Simulation summary

Fe2CoSb3 (space group P6_3/mmc) | r2SCAN | magnetic moment 0.00 μB per atom
GeSi2O2 (space group P2) | r2SCAN | volume 16.8 Å³ per atom
LuCuGe (space group P6_3mc), spin polarisation off | r²SCAN+rVV10 | volume 17.4 Å³ per atom
Ir2SiO7 (space group P2_1) | r²SCAN+rVV10 | magnetic moment 0.00 μB per atom
CdMn2UO6 (space group R3) | r²SCAN+U+rVV10 | density 7.14 g/cm³ | energy above competing phases 34 meV/atom
Sc3Si2 (space group P4/mbm) | r2SCAN | formation energy -0.77 eV per atom
Hf3TaGaSi (space group C2) | r2SCAN | magnetic moment 0.00 μB per atom
Li7SbS2 (space group Imm2) | r²SCAN+rVV10 | volume 16.5 Å³ per atom